α-cristobalite SiO2(101) with 4.9 single silanols per nm², etch step (*O)SiF3 + HCl(g) + NH3(g) → *OH + NH3(g) + SiClF3(g) (HCl breaking the last Si-O back bond, with NH3 as the proton's relay; once the site has reacted with 2 HF), 1.63 nm² cell / RPBE//r2SCAN+rVV10 (remark: r2SCAN+rVV10 missed its lab check on barriers; a higher saddle may lie on the way; the saddle covers only a later part of the step) / transition-state energy (relative to the separated reactants) 0.84 eV
germanium, substitutional C dopant paired with a substitutional N dopant (C_Ge–N_Ge), at the measured lattice, charge -2, spin 1/2, about C1 symmetry, nucleus: Ge with 4 Ge at 2.45 to 2.54 Å, 5.61 Å from the atom with the most spin / HSE06 (remark: probably depends on the cell's size) / net spin on the atom (in its Voronoi cell) 0.068 electrons / net s spin on the atom (in its PAW sphere) 0.008 electrons / net p spin on the atom (in its PAW sphere) 0.032 electrons / net d spin on the atom (in its PAW sphere) 0.001 electrons
antipolar Pbca ZrO2 (211) slab in vacuum (5 cation layers), indexed on a 10.1 × 5.3 × 5.1 Å cell, with 3 HF taken up on each face per 91 Å² cell / one-shot HSE06 on r2SCAN+rVV10 orbitals and geometries (remark: not checked against measurements; sensitive to the arrangement of H) / change in ionisation energy from the bare film (from the bulk band edge, mean of both faces) -0.25 eV
the aqueous equilibrium [Zr(OH)4(H2O)2] + C6H15NO3 ⇌ [Zr(C6H12NO3)(OH)(H2O)] + 4 H2O, ligand, in any protonation state: triethanolamine / ωB97M-V/C-PCM//B3LYP-D4 with no outer waters (remark: not checked against measurements, and ωB97M-V/SMD's mean absolute error on binding constants is 9.3 log units) / log10 of the equilibrium constant at 25 °C 6.5
cubic elemental tantalum (Im-3m, No. 229), Sc impurity / optB86b-vdW on r2SCAN geometries (remark: the same calculation in r2SCAN missed its lab check on differences between solutes) / equilibrium activation energy of diffusion by vacancies, from its most stable site 3.46 eV
the reaction Ti(N(CH3)2)2Cl2* → Ti(N(CH3)2)Cl2* + N(CH3)2* on Si/Ti-terminated Ti5Si3(0001) / rev-vdW-DF2 (remark: the program warned about an electronic state; the barrier may be far too high, as the path may not begin at the reactant's lowest pose; it probably has a faster way to split) / Ti-N distance in the transition state (breaking bond) 2.70 Å / magnitude of the transition state's imaginary frequency (rigid slab) 94 cm-1 / net Bader charge on the adsorbate in the transition state -0.73 e / zero-point correction to the forward barrier -0.07 eV
Si vacancy plus 4 H atoms near the interface of Si3N4 on an Si(001) substrate, 1.2 Å into the Si from interface 1 / r2SCAN (remark: one site in one model; one charge is only metastable; a nearby site is lower; a lower state of another sort isn't counted; includes a wider rearrangement of the stack; its depth differs with its charge; the same calculation in HSE06 missed its lab check) / transition level above valence band of Si (+2/+1) -0.78 eV
monoclinic hafnium(IV) oxide (P21/c, No. 14), La incorporated on the Hf sublattice paired with Zr incorporated on the Hf sublattice (La_Hf–Zr_Hf), charge +1, spin 1, about C1 symmetry, nucleus: Zr with 7 O at 2.05 to 2.20 Å, part of the defect, 2.05 Å from the atom with the most spin / DD-PBE0 on HSE06 geometries (remark: the isotropic part is numerically unsure by about 3 MHz; the isotropic part lacks core polarization) / isotropic ⁹¹Zr hyperfine coupling a 6.28 MHz
the reaction 1/2 [Cu(Me-amd)]2(g) + 1/2 chd(g) → Cu(s) + HMe-amd(g) + 1/2 C6H6(g), HMe-amd: N,N'-dimethylacetamidine, Me-amd: N,N'-dimethylacetamidinate, chd: 1,3-cyclohexadiene / rev-vdW-DF2 (remark: this method missed its lab check, putting depositions too far uphill) / electronic reaction energy -0.79 eV / reaction free energy with each gas at 1 bar (200 °C) -1.22 eV / reaction free energy with each gas at 1 bar (300 °C) -1.31 eV / reaction free energy with each gas at 1 bar (400 °C) -1.40 eV
polar orthorhombic (Pca21) HfO2 with Sc on 6.25% of the cation sites and compensating vacancies on 1.56% of the O sites, (001) film at -2% biaxial strain, one quasi-random Hf30Sc2O63 cell, uniform polarization reversal with oxygen crossing the cation planes, through Pbcm / r2SCAN+rVV10 (remark: not checked against measurements) / switching barrier 146.1 meV per formula unit / energy of the reversed state relative to the start, with the dopants left in place 1.7 meV per formula unit / spontaneous polarization (half the charge switched along c) 66.6 μC/cm²
amorphous Ga-Zn oxide (Ga:Zn = 1:1), Zn atom (bonded to 4 O at 1.96 to 2.09 Å), defect-free, quenched sample 4 / r2SCAN with semicore states (remark: such values missed their lab check; a learned potential made the glass) / quadrupole coupling C_Q of ⁶⁷Zn 13.3 MHz
hydroxylated hexagonal La2O3(0001) (10.0 OH/nm²), Br atom (bonded to 2 La of the surface; accepting 2 H bonds from O) of reacted HBr (split into Br (on La) and H (on O)), coverage 0.83 per nm² / PBEsol ΔSCF on r2SCAN+rVV10 geometries (remark: its lab check passed, but had no case like this; one of several forms of this termination; the surface is metastable, as it has a lower form; other products may be lower; a little less sure, as it converged slowly) / core-level Br 3d5/2 binding energy (from the vacuum level of the adsorbate-free surface, calibrated to one measured line) 72.23 eV
zinc-blende GaAs (F-43m), N on As's site next to Zn on Ga's site, charge -1, C3v symmetry / PBEsol at r2SCAN's lattice / mean distance from N to 3 Ga neighbours (for the defect's N, 64-site cell, one k-point) 2.026 Å
gas-phase silyl group transfer between Rh(CH2CHCH2)3 and Si2Cl6 producing Rh(CH2CHCH2)2(SiCl3) and SiCl3CH2CHCH2 / ωB97X-D3(BJ) / activation entropy at 298 K and 1 bar (from separated reactants, singlet path) -194.3 J/(mol K) / zero-point contribution to the activation enthalpy (from separated reactants, singlet path) 5.5 kJ/mol
ordered Hf0.5Zr0.5O2 (Pc, No. 7), N interstitial (N_i), net spin 1 μB at charge -2 and 0 μB at charge -3 / HISS (remark: one charge is never the lowest (negative U); the same atoms are lower as another defect; the host also self-traps holes; such values missed their lab check) / emission width at 0 K (hole capture at charge -3) 0.56 eV
a-InGaO (In:Ga = 2:1), O atom (bonded to 4 In; 2.38 Å from the defect) at an O vacancy (charge +2; the missing O was bonded to 4 In; nearest metals In at 2.2 Å, In at 2.3 Å, In at 2.3 Å, In at 2.5 Å and In at 3.6 Å) / LAK on r2SCAN geometries (remark: such values missed their lab check; a learned potential made the glass) / quadrupole coupling C_Q of ¹⁷O -1.76 MHz
amorphous In-Ga-Zn oxide (In:Ga:Zn = 3:1:1), O atom (bonded to 3 In; 2.96 Å from the defect) at interstitial H (charge -1; as H on metal; nearest metals In at 1.8 Å, In at 2.0 Å, Ga at 3.2 Å, Zn at 3.3 Å and Ga at 3.5 Å) / r2SCAN (remark: such values missed their lab check; a learned potential made the glass; usually not the lowest form at this charge) / quadrupole coupling C_Q of ¹⁷O 5.95 MHz / field-gradient asymmetry η 0.68
zircon-type ZrSiO4, F interstitial (F_i) / r2SCAN with HSE06 band edges (remark: a lower state may be missing; the host's gap may be too narrow; the carriers probably lie mostly on the host's atoms; the guest may have taken a host atom's site) / transition level above valence band (+1/-1) 1.99 eV / transition level below conduction band (+1/-1) 4.46 eV
amorphous 2:3:1 indium-gallium-zinc oxide, In atom (bonded to 6 O; 3.78 Å from the defect) at an O vacancy with one H 2.9 Å away (charge -1; as H on metal; the missing O was bonded to 1 In and 2 Ga; the metals nearest to the vacant site are Ga at 1.4 Å, Ga at 1.6 Å, In at 2.2 Å, Ga at 2.8 Å and Ga at 3.5 Å) / r2SCAN (remark: not checked against measurements; a learned potential made the glass; metals trap two of the electrons, and in HSE06 such forms are almost never as stable as charge +1; without the cell's charged background, about 0.2 eV higher per unit of positive charge; with the core hole its sign may differ) / initial-state In 1s binding-energy shift (relative to its element's mean in the defect-free film) -0.47 eV / initial-state In 1s binding-energy shift (relative to the same atom without the defect) -0.13 eV
near-interface V_N, Si3N4 on the polar faces of Al0.25Ga0.75N, 5.8 Å into the Al0.25Ga0.75N from interface 2, the N face, (000-1), of Al0.25Ga0.75N against Si3N4, total charge +2, reaction: H in the N vacancy → the vacancy + H on a nearby anion / r2SCAN (remark: one path at one site in one model; the products have a lower arrangement; only H's modes are counted; not checked against measurements) / zero-point correction to the forward barrier (with hydrogen) -0.016 eV / zero-point correction to the forward barrier (with deuterium) -0.011 eV / zero-point correction to the reverse barrier (with hydrogen) -0.157 eV / zero-point correction to the reverse barrier (with deuterium) -0.111 eV / zero-point correction to the reaction energy (with hydrogen) 0.141 eV / zero-point correction to the reaction energy (with deuterium) 0.100 eV
amorphous phase of GeO2, reaction Ge-O + NH3 → Ge-NH2 + H-O of one molecule with one Ge-O bond, at one 1.76 Å bond picked as typical, with the attacked Ge bonded to O at 1.76, O at 1.76, O at 1.76 and O at 1.77 Å, and the leaving O to 2 Ge at an angle of 126° to the bond / r2SCAN+rVV10 (remark: not checked against measurements; a learned potential made the glass; other bonds change too; includes a lasting rearrangement of the glass) / energy of the molecule beside the bond before it reacts (relative to the free gas and the empty glass) -1.14 eV
Al(N(CH3)2) adsorbed on Al/Co-terminated CoAl(110) precovered with 14.3 Al per nm², 0.91 nm² cell / RPBE//rev-vdW-DF2 (remark: the same calculation in rev-vdW-DF2 missed its lab check on clean surfaces) / formation energy (against Al(s), CH4(g), NH3(g) and H2(g)) 1.47 eV / change in adsorption energy from the clean surface (positive if weaker) 0.66 eV
pseudomorphic Al0.25Ga0.75N on GaN(0001), Ga atom (bonded to 4 N at 1.91 to 1.96 Å; 3.7 Å from the defect's centre; 3.6 Å into the Al0.25Ga0.75N from the interface at the N face (000-1) of GaN) at interstitial H (charge -1; 0.3 Å into the Al0.25Ga0.75N from the interface at the N face (000-1) of GaN) in a stack / PBEsol ΔSCF on HSE06 geometries (remark: atoms' shifts narrowly missed their lab check; one small model of the interface; the alloy is an ordered stand-in; includes this model's interface dipole) / core-level Ga 2p binding-energy shift (relative to the mean line inside the GaN without the defect) -0.36 eV / initial-state part of the Ga 2p shift (relative to the mean line inside the GaN without the defect) -0.39 eV / final-state (screening) part of the Ga 2p shift (relative to the mean line inside the GaN without the defect) 0.03 eV
amorphous 4:1:1 indium-gallium-zinc oxide, In atom (bonded to 5 O; 3.14 Å from the defect) at an O vacancy (charge +2; the missing O was bonded to 3 In; nearest metals In at 2.3 Å, In at 2.5 Å, In at 2.8 Å, In at 3.0 Å and In at 3.1 Å) / LAK on r2SCAN geometries (remark: such values missed their lab check, which had only other elements; a learned potential made the glass) / quadrupole coupling C_Q of ¹¹⁵In 291 MHz